According to r²SCAN+rVV10, NiPS$_3$ (nickel phosphorus trisulfide) in C2/m has a volume per atom of 19 Å³ per atom. According to r²SCAN, L21 SnZrNi$_2$ has a longitudinal acoustic velocity (v$_L$) of 5.15 km s⁻¹, a transverse acoustic velocity of 2.47 km s⁻¹ and a Debye temperature T$_D$ of 329 K. Measurements on it find a Debye temperature of 318 K (Heusler).